DFT results

Q: What does transition-state theory on optB88-vdW//r²SCAN+rVV10 give for the reaction MoCl5 → MoCl4* + Cl* at a full inhibitor layer of acetylacetone (enol) (bound by Hacac → C5H7O2* + ½ H2; 3.3 per nm²), less one molecule per cell, on Mo (110), bare (A = 1.54 nm², P = 10 Pa) (remark: not checked against measurements; an unconfirmed saddle; with estimated vibrations)?
A: The Arrhenius activation energy for reaction from the adsorbed state (400 °C) is 0.53 eV, the log10 of the rate constant from the adsorbed state in s⁻¹ at 400 °C is 9.2, the lg(k_rev/s⁻¹), T = 400 °C is 12.7 and the log10 of the forward turnover frequency in s⁻¹ at 400 °C, neglecting the reverse reaction is 4.1.

Task: estimate the ωB97M-V//r²SCAN+rVV10 result for the reaction O-H* + Si2Cl6 → O-Si(SiCl3)Cl2* + HCl on a-SiO₂ (4.1 OH/nm²) (1.45 nm² supercell) (remark: not checked against measurements; one patch of a glass that a learned potential made; the slab has a lower form).
Answer: ΔEr for forming the adsorbed products from the non-interacting reactants -0.98 eV, ΔE, separated reactants → separated products -0.65 eV and gaseous product desorption energy 0.33 eV

Q: What does hybrid DFT (HSE06) give for a Ga dangling bond (backed by three N) with Si in place of the Ga near the interface of SiO2 on the polar faces of Al0.25Ga0.75N (0.6 Å inside Al₀.₂₅Ga₀.₇₅N from interface 1, where its (0001) metal face meets SiO₂) (remark: one site in one model; its depth differs with its charge; this method missed its lab check)?
A: The thermodynamic charge-state transition energy (+2/+1) from the valence band top of Al₀.₂₅Ga₀.₇₅N is 2.27 eV.

Task: estimate the r²SCAN+rVV10 result for NEt3 adsorbed on bare Cu2O(111) (0.81 intact molecules per nm²).
Answer: deformation energy of the substrate 0.69 eV, distortion energy of the adsorbate, E_dist,ads 0.20 eV, interaction energy between the distorted adsorbate and distorted surface -2.69 eV and non-local dispersion part of the adsorption energy -0.56 eV

Q: What does HSE06 + Boltzmann transport with a constant mean free path give for hexagonal LaRu₃Si₂ (space group P6/mmm, #191) (geometry optimized at the r²SCAN level) (remark: the same calculation in r2SCAN missed its lab check; the mean Hall coefficient's sign depends on the scattering that is assumed; so anisotropic that a polycrystal's value can lie far from the mean)?
A: The single-band carrier concentration at 295 K from the absolute value of the mean RH is 1.49 ×10²² cm⁻³ and the μH(295 K) per nm of mean free path is 1.12 cm² V⁻¹ s⁻¹.

Task: estimate the r²SCAN+rVV10 result for Cd:HfO₂ in the non-polar Pbcn phase, with Cd on 6.25% of cation sites and compensating V_O on 3.12% of O sites (zero pressure, one Hf₃₀Cd₂O₆₂ SQS) (remark: not checked against measurements).
Answer: energy relative to the polar orthorhombic Pca2_1 phase 117.1 meV per formula unit

Q: What does RPBE-D3//r²SCAN+rVV10 give for AlMe3 adsorbed on fluorinated bixbyite Y2O3(111), with 9.3 F per nm² (0.52 intact molecules per nm²) (remark: not checked against measurements; one of several forms of this termination)?
A: The adsorption energy referenced to half a gas-phase Al2Me6 dimer is -1.23 eV.

Task: estimate the DFT (LDA) result for Er-doped anatase TiO₂ with 1 Er on the Ti sublattice and 1 H at interstitial sites per 8 f.u. (most stable configuration found, fully relaxed cell, P1 symmetry, ideal anatase axes with a ≤ b) (remark: not checked against measurements).
Answer: cell length a 3.733 angstrom, cell length b 3.754 angstrom, unit-cell edge length c 9.965 angstrom, volume per formula unit 34.91 Å^3 and largest departure of a unit-cell angle from 90° 0.9 °

Q: What does PBE0-D3(BJ)/SMD//B3LYP-D4 give for oxidation by aqueous H₂O₂ of the Ge–H bond in SiGe modeled as a Ge(SiH₃)F₂–H cluster (stepwise oxidative pathway, 1 M etchant, 3 added explicit waters) (remark: this method missed its lab check)?
A: The ΔG of the reactant complex vs. separated reactants (25 °C) is 22.8 kJ/mol, the Gibbs free energy change for forming the intermediate adduct from the separated reactants at 25 °C is 40.5 kJ/mol, the ΔG(TS2) vs. separated reactants (H–O forming, Ge–H and O–O breaking, 25 °C) is 117.4 kJ/mol and the relative free energy of the product complex (PC) at 25 °C, with the sum of the isolated reactants set to zero is -358.9 kJ/mol.

Task: estimate the RPBE result for the Σ5 (210)[001] symmetric tilt grain boundary in fluorite NiSi2 (remark: not checked against measurements; a lower structure may exist; the cut leaves faces that lie above the crystal's plain ones).
Answer: separation work 1.66 J m-2

Q: What does ωB97M-V//ωB97X-D3(BJ) give for the gas-phase dissociative electron attachment e⁻ + SeH(vinyl) → SeH + C2H3⁻ (remark: not checked against measurements)?
A: The thermochemical threshold at 0 K is 2.36 eV.

Q: What does transition-state theory on optB88-vdW//r²SCAN+rVV10 give for the reaction O-H* + Hf(NMe2)4 → O-Hf(NMe2)3* + HNMe2 (Hf(NMe2)4 = tetrakis(dimethylamido)hafnium) at a full inhibitor layer of acetic acid (bound by AcOH + OH* → C2H3O2* + H2O; 3.4 per nm²), less one molecule per cell, on amorphous WO3 with 4.1 OH per nm² (a model of tungsten's native oxide) (1.46 nm² cell, gas at 10 Pa) (remark: not checked against measurements; from a constrained structure, not a true saddle; its electronic state is in doubt; may be too low, as electrons probably enter the slab's coarsely sampled conduction band; one patch of a glass that a learned potential made; the constraint may raise the top; with estimated vibrations)?
A: The log10 of the site-normalised net rate (s⁻¹) at 150 °C, parallel reactions not considered is 3.9, the log10 of the site-normalised net rate (s⁻¹) at 250 °C, parallel reactions not considered is 3.2 and the log10 of the site-normalised net rate (s⁻¹) at 350 °C, parallel reactions not considered is 1.9.